Computed values

Formula; Symmetry; Case; Theory; Remark; Result
amorphous In-Ga-Zn-O (In:Ga:Zn = 1:3:2); -; Zn atom (bonded to 4 O at 1.92 to 2.12 Å), pristine structure from quench run 6; r²SCAN; "such values missed their lab check; a learned potential made the glass"; "⁶⁷Zn quadrupolar coupling constant C_Q 31.3 MHz; EFG asymmetry parameter η 0.59"
T-phase (P42/nmc) ZrO2 (101) film with 6 layers of metal ions and vacuum on both sides; -; indexed on a 3.6 × 3.6 × 5.2 Å cell, with 2 H2O taken up on each face, doped with 2 N for O and 1 O vacancy per 45 Å² cell, dopants in the second cation layer; one-shot HSE06 on r2SCAN+rVV10 orbitals and geometries; "not checked against measurements; includes a lasting rearrangement of the host; sensitive to the arrangement of H; the k-mesh can miss a band edge"; "ionisation energy at the face closer to the dopants 6.44 eV; energy from the valence band maximum to the vacuum level at the far face 6.97 eV; electron affinity χ on the dopant side 1.53 eV; electron affinity of the far surface 2.06 eV; calculated band gap (counting any surface states) 4.92 eV"
Hf0.5Zr0.5O2:La,Gd (antipolar Pbca, La = 6.25% of cations, Gd = 6.25% of cations, compensating V_O = 3.12% of O sites); -; stress-free, Hf14Zr14La2Gd2O62 SQS supercell, one configuration; r2SCAN+rVV10; -; "effective coordination number of lanthanum 6.8; mean bond length of lanthanum atoms 2.407 Å; effective coordination number of hafnium 6.6; mean bond length of hafnium atoms 2.127 Å; effective coordination number of zirconium 6.6; mean bond length of zirconium atoms 2.146 Å"
clean CoSi2(111) surface with Si–Co–Si trilayer termination; -; "surface Si atom (bonded to 3 Co and 3 Si, and to Cl of the adsorbate; 0.1 Å below the adsorbate-free surface's top heavy atom; one of 3 alike) beside reacted SnCl4 (split into Cl2Sn (on Co and Si) and 2 × Cl (on Co and Si)), surface coverage 0.91 nm⁻²"; r2SCAN on r2SCAN+rVV10 geometries; other products may be lower; "ground-state QTAIM charge of Si 0.87 e; final-state partial charge on Si from Bader analysis, including the charge of the core hole -0.15 e; difference between the highest and lowest initial-state Si 2p3/2 shifts of like atoms 0.13 eV"
cubic AlP; F-43m, #216; under (111)[11-2] shear, all other stress components relaxed; r²SCAN; "not checked against measurements; another distortion may set in much earlier"; engineering shear strain at peak shear stress 42 %
4H-SiC; P6_3mc, #186; carbon-site rhodium, 4H structure, rhodium relaxes away from the quasi-cubic carbon site, net charge -1, 1 × 10^20 defects/cm^3, ignoring scattering by free carriers; HSE06 (partly with r2SCAN force constants) + T-matrix and Boltzmann transport; "the same calculation in r2SCAN missed its lab check on dopants that give free carriers; the defect's scattering is probably a little low; from a small supercell, whose images affect the defect strongly"; "κ_L (⊥ c, 300 K) 153 W m-1 K-1; phonon thermal conductivity parallel to the c-axis at T = 300 K 137 W m-1 K-1"
P21/c ZrO2 with 6.25% of the cations replaced by La and 6.25% by Nb; -; epitaxial constraint: polar phase (001), biaxial strain 0%, orientation of lowest energy for this phase, 1 SQS, Zr28La2Nb2O64; r2SCAN+rVV10; not checked against measurements; relative energy (polar Pca2_1 film = 0) -11.4 meV per formula unit
cubic NiSi2; Fm-3m, #225; gold hopping between interstitial positions; RPBE on r2SCAN geometries; not checked against measurements; "E_m (3D) 1.62 eV; transition-state solution energy of Au, highest saddle, vs. elemental bulk Au 4.76 eV"
amorphous SiO2 bearing OH, reconstructed and then loaded with 4.1 HF per square nanometre; -; recoil ejection of H2O from the surface, 1.048 eV recoil of H2O as a whole along the outward surface normal, no covalent bonds to the surface, H outermost, 1.45 nm² cell, 0 K, single trajectory; r2SCAN molecular dynamics; "may be off, as the trajectory didn't conserve energy well; a learned potential made the glass"; "H2O displacement along the outward normal at t = 16.3 fs 0.53 Å; H2O displacement along the outward normal at t = 32.8 fs 1.03 Å; H2O displacement along the outward normal at t = 50.8 fs 1.52 Å; H2O displacement along the outward normal at t = 70.3 fs 2.00 Å; H2O displacement along the outward normal at t = 92.8 fs 2.51 Å; H2O displacement along the outward normal at t = 118.3 fs 3.03 Å"
AlN; -; aluminum-site boron neighboring aluminum-site zirconium, charge +1, C1 symmetry, local vibrational mode: the 2nd highest of 3 found about its light atoms, mostly of atoms other than the defect's B, in a phonon gap; RPBE at r2SCAN's lattice; "its lab check passed, but had no case like this; the structure may be metastable in r2SCAN; the defect has a further local mode, which wasn't calculated"; harmonic frequency ω 599 cm-1
Na_Ti substitutional defect in amorphous Ru50Ti50; -; avg. over sites; PBEsol on r2SCAN geometries; "not checked against measurements; a learned potential made the glass; some hops don't start from their lowest state; only 1 site gave a value; sites were chosen for an easy hop of the host's atom"; solute–vacancy binding energy for an adjacent Ti vacancy (positive = attraction) 0.02 eV
InGaZnO4; -; recoiling O atom, layered, Ga/Zn-ordered structure, axes b < a < c, bonded to 2 Ga and 2 Zn, 182-atom cell at 0 K, kicked along [0.54 1 0.46], 52° from pointing at a bonded neighbour, on a line that passes 1.1 Å from the In atom 4.6 Å ahead, one trajectory after a recoil of 14.3 eV; HSE06 on r2SCAN geometries; "not checked against measurements; may be off, as a trajectory didn't conserve energy well; may depend on the k-points and the cell's size"; maximum potential energy along the trajectory relative to the perfect crystal 11.76 eV
additional tungsten atom in the amorphous Ga2O3 matrix; -; charge state +5, ground-state site in each structural model, averaged over models; r²SCAN; "a learned potential made the glass; charge or spin leaves the guest in some cells"; "Bader charge of W 2.98 e; total magnetisation 1 μB"
interstitial F at the metastable form of the coincidence interface of C54 TiSi2(001) with N-terminated TiN(111); -; one solute atom per 1.38 nm², matched at 7:19 surface cells, rotated by 4.2°, TiN strained by -3.1% and -3.6%, with a the shortest axis and c the longest; r²SCAN; "not checked against measurements; an idealized interface, with no sites tried inside the TiN; the clean interface may be only metastable; the fracture surfaces are metastable; the host has moments that may be an artifact; the conductor would break within itself first"; ΔE_FS of an interstitial solute, bulk TiSi2 site to TiN fracture surface (negative if bound) -3.76 eV
surface-fluorinated monoclinic HfO2(-111) (F coverage: 18.3 atoms/nm²); -; etch step *HfF4 + HF(g) → *HfF4-F + H (on 1 O) (HF splitting its H-F bond), 1.31 nm² cell, Hf site starting with 1.96, 1.98 and 2.22 Å bonds to O and 2.01, 2.05, 2.14 and 2.34 Å bonds to F; r2SCAN+rVV10; "not checked against measurements; the surface is metastable, as it has a lower form"; "binding energy of the reactant on the surface before reaction (negative if bound) -0.82 eV; reaction energy from the separated reactants to the product 0.43 eV"
pre-reaction complex of the gas-phase protonolysis MoO2I2 + (CH3)2NNH2 → MoO2(CH3N(CH3)NH)I + HI; -; spin multiplicity 1; PW6B95-D3(BJ)//ωB97X-D3(BJ); not checked against measurements; H(298 K) − ΣH(free reactants, 298 K) -72.0 kJ/mol
clean W(110); -; C atom (bonded to 2 H, C and S) of intact adsorbed BuSH, surface coverage 0.88 nm⁻²; r2SCAN ΔSCF on r2SCAN+rVV10 geometries; "not checked against measurements; at best metastable, as a reacted form is lower"; "core-level C 1s binding-energy shift (relative to C bonded to 2 H, C and S in gaseous BuSH, after adding the adsorbate-free surface's work function) -1.35 eV; initial-state part of the C 1s shift (relative to C bonded to 2 H, C and S in gaseous BuSH, after adding the adsorbate-free surface's work function) 1.43 eV; final-state (screening) part of the C 1s shift (relative to C bonded to 2 H, C and S in gaseous BuSH, after adding the adsorbate-free surface's work function) -2.78 eV"
isolated slab of 6 cation layers cleaved from bulk rutile TiO2 (P42/mnm) along the (110) plane; -; 2×1 cell, bare, 1 Be on Ti sites and 1 O vacancy per 38 Å² cell, dopants in the outermost cation layer; r2SCAN+rVV10; not checked against measurements; "average bond-vector change from doping in cation layer 1, counting from the doped side 0.75 Å; average bond-vector change from doping in cation layer 2, counting from the doped side 0.11 Å; average bond-vector change from doping in cation layer 3, counting from the doped side 0.04 Å; average bond-vector change from doping in cation layer 4, counting from the doped side 0.02 Å; average bond-vector change from doping in cation layer 5, counting from the doped side 0.01 Å; average bond-vector change from doping in cation layer 6, counting from the doped side 0.01 Å"
short-circuited TiN(111)/ZrO2(001)/TiN(111) capacitor with a polar Pca2_1 film and Ti-terminated electrodes; -; 8 cation planes thick, rock-salt TiN strained to fit the film, abrupt single-domain model, polarization counted from cubic fluorite, with 1/2 O added for each outermost cation at its top interface, polarized toward the top interface; PBEsol on r2SCAN+rVV10 geometries; "not checked against measurements; a band edge is near the Fermi level in r2SCAN+rVV10, so carriers may spill into the film in the reference capacitor; electrons in the film probably pin an interface's barrier in the reference capacitor"; change in electron barrier height at the top interface relative to the stoichiometric interface 0.05 eV
cubic In2O3; -; indium-site silver, In site type: 6 × O at mean 2.19 Å, spin polarization 0 μB at q = 0 and 1 μB at q = -1; DD-r2SCAN; "the host also self-traps holes; such values missed their lab check"; "classical (Franck-Condon) emission energy for radiative hole capture at charge -1 1.23 eV; vertical absorption energy for exciting a valence band electron to the defect at charge 0 3.36 eV"
reaction Ir(MeCp)(chd)* → Ir(cyclo[C(CH2)CHCHCHCH])(chd)* + H* on Ir(111) precovered with 5.6 CO per nm²; -; 1.61 nm² cell, chd: 1,3-cyclohexadiene; RPBE//rev-vdW-DF2; any barrier to entering the layer is left out; energy of the activated complex relative to the reactant in the gas phase 1.86 eV
otherwise H-covered Si(110); -; band of the Ge-H stretch of GeH2 bonded to Ge and Si (2 modes per cell) at the reacting site after the step Ge2H6(g) → Ge2H5* + H* (at two bonded surface atoms (bare Si and bare Si)), 1.3 nm² cell; rev-vdW-DF2; the product may have lower forms; ω_harm (intensity-weighted mean) 2037 cm-1
wurtzite GaN; P63mc; Li on Ga's site next to S on N's site, in its lowest form at each charge; HSE; "its two charges lie on unlike sites or axes; not checked against measurements"; "acceptor ionization energy (0/-1) 0.82 eV; dε(0/-1)/dP, referenced to the VBM -7 meV/GPa; pressure coefficient of the depth of the (0/-1) charge transition level below the conduction band edge 45 meV/GPa"
Sn; I41/amd; white-tin-type structure, in tension along [001], other stresses relaxed; r²SCAN; past the first instability in r2SCAN; "stiffness of the softest long-wavelength acoustic mode at a tensile strain of 5% -3.5 GPa; stiffness of the softest long-wavelength acoustic mode at a tensile strain of 7.5% -10.6 GPa; stiffness of the softest long-wavelength acoustic mode at a tensile strain of 12.5% -17.5 GPa"